When the initial uptake of (benzene)(1,3-cyclohexadiene)ruthenium after the inhibitor acetic acid (100 Pa; a layer with a one-molecule gap in each cell wherever it stays) on bare TiN(100) versus amorphous Si3N4 with 4.3 NH2 and 4.3 NH per nm² (precursor at 10 Pa) is calculated with transition-state theory on optB88-vdW//r2SCAN+rVV10 (no better than guessing on published processes) (remark: r2SCAN+rVV10 missed its lab check on sticking probabilities; first steps on ideal surfaces, not a film's selectivity; one patch of a glass that a learned potential made; the limits are for a further step that takes 1 s or no time; the slab has a lower form; this approach missed its lab check on selectivity; uptake on Si3N4 may be too low; uptake on TiN(100) is rough), the lower bound on log₁₀(r_TiN(100)/r_Si₃N₄) at 150 °C is 10.3, the lower bound on log₁₀(r_TiN(100)/r_Si₃N₄) at 250 °C is 6.0, the lower bound on log₁₀(r_TiN(100)/r_Si₃N₄) at 350 °C is 3.2, the upper limit of lg(R_TiN(100)/R_Si₃N₄) at T = 150 °C is 20.7, the upper limit of lg(R_TiN(100)/R_Si₃N₄) at T = 250 °C is 19.7 and the upper limit of lg(R_TiN(100)/R_Si₃N₄) at T = 350 °C is 17.8.